Simulation summary

## InAgAu (space group P6$_{3}$/mmc)
LDA (VWN) results
electronic DOS in a window of about ±0.2 eV centered on the Fermi energy: 0.233 states/eV per atom

## VTaS$_{5}$ (space group I4mm)
PBEsol results
electronic DOS in a window of about ±0.2 eV centered on the Fermi energy: 0.572 states/eV per atom

## NbZrHfN$_{3}$ (space group I4mm), (110) in-plane biaxial strain of -2%
r2SCAN results
remark: doubtful: the average over energy may be far from the value at the Fermi level itself, and can even change the other way
electronic DOS in a window of about ±0.2 eV centered on the Fermi energy: 0.315 states/eV per atom

## NiSi (space group Pmmn), uniaxial [010] strain of +2.4%
RPBE results
electronic DOS in a window of about ±0.2 eV centered on the Fermi energy: 0.297 states/eV per atom
⟨v$_{F}$⟩: 5.520 10⁵ m/s
E$_{strain}$: 1.434 meV per atom
tension-positive uniaxial stress: 1.974 GPa

## Mn (space group Fm$\bar{3}$m), external pressure of 6 GPa
PBE results
remark: doubtful
electronic DOS in a window of about ±0.2 eV centered on the Fermi energy: 1.446 states/eV per atom
⟨v$_{F}$⟩: 4.074 10⁵ m/s

## delta-WN
LDA results
electronic DOS in a window of about ±0.2 eV centered on the Fermi energy: 0.477 states/eV per atom
⟨v$_{F}$⟩: 7.483 10⁵ m/s

## Pd$_{6}$GeSi$_{2}$ (space group P$\bar{6}$2m)
PBEsol results
electronic DOS in a window of about ±0.2 eV centered on the Fermi energy: 0.203 states/eV per atom

## Sb$_{4}$As$_{3}$I$_{3}$ (space group C2/m)
r²SCAN+rVV10 results
electronic DOS in a window of about ±0.2 eV centered on the Fermi energy: 0.401 states/eV per atom